Simulation summary

Within DFT-r2SCAN, Ba$_2$YZrO$_6$ (C2/m) ((001) biaxial strain, ε$_∥$ = +2.4%, ε$_⊥$ = 0) is found to have a mean nearest-neighbour distance of 2.270 Å, a shortest bond length from Zr to its first coordination sphere of 2.118 Å and a distance from Zr to its farthest first-shell neighbor of 2.120 Å.

Sn2Ge2Se3Te (Pm) (+4.5% uniaxial strain along [010], other dimensions held) was studied in r²SCAN+rVV10, where its mean nearest-neighbour distance equals 2.659 Å, its shortest bond length from Ge to its first coordination sphere equals 2.542 Å and its distance from Ge to its farthest first-shell neighbor equals 2.780 Å.

AcHgO$_6$I (P312) ((10-10) biaxial strain, ε$_∥$ = +3%, ε$_⊥$ = 0) was studied in DFT-r2SCAN, where its mean nearest-neighbour distance equals 2.029 Å, its shortest bond length from Ac to its first coordination sphere equals 2.567 Å and its distance from Ac to its farthest first-shell neighbor equals 2.630 Å.

CaMo$_2$O$_5$ (Pmmn) (using the CaV$_2$O$_5$ cell parameters) was studied in DFT-PBEsol, where its mean nearest-neighbour distance equals 1.914 Å and its d$_{avg}$ (Mo site to first-shell neighbours) equals 1.768 Å.

Within DFT-r2SCAN, Ba$_2$TiPtO$_6$ (Fm-3m) (using the Ba$_2$ZrPtO$_6$ cell parameters) is found to have a mean nearest-neighbour distance of 2.205 Å and a Ti-site bond length averaged over the 6 nearest neighbours of 2.023 Å.

strontium molybdate (I4$_1$/amd) (using the BaMoO$_4$ cell parameters) was studied in DFT-r2SCAN, where its mean nearest-neighbour distance equals 1.933 Å and its Sr-site bond length averaged over the 8 nearest neighbours equals 2.768 Å.

Cs$_2$TiCl$_4$Br$_2$ (C2/m) (using the Cs$_2$HfCl$_4$Br$_2$ cell parameters) was studied in DFT-r2SCAN, where its mean nearest-neighbour distance equals 2.696 Å and its Ti-site bond length averaged over the 6 nearest neighbours equals 2.416 Å.

AgLiZnTe$_2$ (P3m1) (using the NaLiZnTe$_2$ cell parameters) was studied in DFT-r2SCAN, where its mean nearest-neighbour distance equals 2.739 Å and its Ag-site bond length averaged over the 9 nearest neighbours equals 3.288 Å.

Within r²SCAN+rVV10, RbHI$_2$ (C2/c) (using the CsHI$_2$ cell parameters) is found to have a mean nearest-neighbour distance of 2.275 Å and a Rb-site bond length averaged over the 2 nearest neighbours of 3.332 Å.

Within DFT-PBEsol, RbCl$_2$ (C2/m) (using the CsCl$_2$ cell parameters) is found to have a mean nearest-neighbour distance of 2.681 Å and a Rb-site bond length averaged over the 9 nearest neighbours of 3.615 Å.

Within r²SCAN+rVV10, WZrS$_2$Se$_2$ (P3m1) ((0001) biaxial strain, ε$_∥$ = +1.6%, ε$_⊥$ = 0) is found to have a mean nearest-neighbour distance of 2.548 Å, a shortest bond length from Se to its first coordination sphere of 2.582 Å and a distance from Se to its farthest first-shell neighbor of 2.673 Å.

Within DFT-r2SCAN, ordered Mg$_{0.5}$Hg$_{0.5}$GeAs$_2$ (I-4) (+2.4% [001] uniaxial strain, lateral dimensions fixed) is found to have a mean nearest-neighbour distance of 2.509 Å, a shortest bond length from As to its first coordination sphere of 2.462 Å and a distance from As to its farthest first-shell neighbor of 2.670 Å.

Within HSE06+D3, TiSe$_2$I$_2$ (C2/m) (using the ZrSe$_2$I$_2$ cell parameters) is found to have a mean nearest-neighbour distance of 2.588 Å and a Ti-site bond length averaged over the 8 nearest neighbours of 2.789 Å.

Pb$_2$TiF$_8$ (C2/m) (using the Sn$_2$TiF$_8$ cell parameters) was studied in rVV10, where its mean nearest-neighbour distance equals 2.073 Å and its Pb-site bond length averaged over the 5 nearest neighbours equals 2.481 Å.

Within DFT-r2SCAN, MoGeSi (C2/c) (using the TiGeSi cell parameters) is found to have a mean nearest-neighbour distance of 2.577 Å and a Mo-site bond length averaged over the 10 nearest neighbours of 2.727 Å.

zinc-blende ZnS ((110) biaxial strain, ε$_∥$ = +1.6%, ε$_⊥$ = 0) was studied in DFT-r2SCAN, where its mean nearest-neighbour distance equals 2.354 Å, its shortest bond length from S to its first coordination sphere equals 2.354 Å and its distance from S to its farthest first-shell neighbor equals 2.363 Å.

Within DFT-r2SCAN, 1T-palladium diselenide (+2% [0001] uniaxial strain, lateral dimensions fixed) is found to have a mean nearest-neighbour distance of 2.528 Å, a shortest bond length from Pd to its first coordination sphere of 2.528 Å and a distance from Pd to its farthest first-shell neighbor of 2.528 Å.

zirconium germanate (C2/m) (using the TiGeO$_4$ cell parameters) was studied in DFT-HSE06, where its mean nearest-neighbour distance equals 1.848 Å and its Zr-site bond length averaged over the 6 nearest neighbours equals 1.994 Å.

MnNi$_5$ (Cmmm) ([100], [010] shear strain component = +2.25%) was studied in DFT-r2SCAN, where its mean nearest-neighbour distance equals 2.448 Å, its shortest bond length from Mn to its first coordination sphere equals 2.475 Å and its distance from Mn to its farthest first-shell neighbor equals 2.531 Å.

cobalt(III) bromide (C2/m) (using the RhBr$_3$ cell parameters) was studied in r²SCAN+rVV10, where its mean nearest-neighbour distance equals 2.414 Å and its Co-site bond length averaged over the 6 nearest neighbours equals 2.416 Å.

AcRhH$_6$ (R-3m) ((0001) biaxial strain, ε$_∥$ = -3%, ε$_⊥$ = 0) was studied in DFT-HSE06, where its mean nearest-neighbour distance equals 1.753 Å, its shortest bond length from Rh to its first coordination sphere equals 1.634 Å and its distance from Rh to its farthest first-shell neighbor equals 1.634 Å.

Within DFT-r2SCAN, AgTeF$_6$ (Fm-3m) ((111) biaxial strain, ε$_∥$ = +2.4%, ε$_⊥$ = 0) is found to have a mean nearest-neighbour distance of 2.038 Å, a shortest bond length from F to its first coordination sphere of 1.989 Å and a distance from F to its farthest first-shell neighbor of 1.989 Å.

Within DFT-r2SCAN, Ti$_4$AuC$_2$S (P-6m2) (using the V$_4$AuC$_2$S cell parameters) is found to have a mean nearest-neighbour distance of 2.192 Å and a Ti-site bond length averaged over the 3 nearest neighbours of 2.079 Å.

Within DFT-PBEsol, palladium selenate (C2/c) (+3.6% [100] uniaxial strain, lateral dimensions fixed) is found to have a mean nearest-neighbour distance of 1.735 Å, a shortest bond length from O to its first coordination sphere of 1.683 Å and a distance from O to its farthest first-shell neighbor of 1.686 Å.

Within DFT-r2SCAN, LaAl (Pm-3m) (on the lattice of YAl) is found to have a mean nearest-neighbour distance of 3.119 Å and a La-site bond length averaged over the 8 nearest neighbours of 3.119 Å.

BiIn$_2$SbTe$_6$ (Cm) ([100], [010] shear strain component = +6.75%) was studied in r²SCAN+D3(BJ), where its mean nearest-neighbour distance equals 2.939 Å, its shortest bond length from In to its first coordination sphere equals 2.900 Å and its distance from In to its farthest first-shell neighbor equals 3.172 Å.

Within DFT-r2SCAN, Au$_3$Ga$_2$B (Pmm2) (using the Ir$_3$Ga$_2$B cell parameters) is found to have a mean nearest-neighbour distance of 2.386 Å and a d$_{avg}$ (Au site to first-shell neighbours) of 2.583 Å.

Within DFT-r2SCAN, ordered Sc$_{0.5}$In$_{0.5}$N (R3m) ((0001) biaxial strain, ε$_∥$ = -1.5%, ε$_⊥$ = 0) is found to have a mean nearest-neighbour distance of 2.099 Å, a shortest bond length from In to its first coordination sphere of 2.142 Å and a distance from In to its farthest first-shell neighbor of 2.158 Å.

Within DFT-r2SCAN, L12 MnPt3 (Pm-3m) (+1.6% biaxial strain in the (110) plane, other dimensions held) is found to have a mean nearest-neighbour distance of 2.764 Å, a shortest bond length from Pt to its first coordination sphere of 2.764 Å and a distance from Pt to its farthest first-shell neighbor of 2.809 Å.

Al2At3 (I41/amd) (on the lattice of Tl2At3) was studied in DFT-PBEsol, where its mean nearest-neighbour distance equals 3.343 Å and its Al-site bond length averaged over the 11 nearest neighbours equals 3.864 Å.

Within DFT-r2SCAN, Ni$_2$GaSb (P-6m2) (using the Ni$_2$SnSb cell parameters) is found to have a mean nearest-neighbour distance of 2.537 Å and a Ga-site bond length averaged over the 6 nearest neighbours of 2.588 Å.

Within DFT-HSE06, CuAl$_2$AsS$_2$ (I-4m2) (using the CuAl$_2$AsSe$_2$ cell parameters) is found to have a mean nearest-neighbour distance of 2.407 Å and a S-site bond length averaged over the 4 nearest neighbours of 2.416 Å.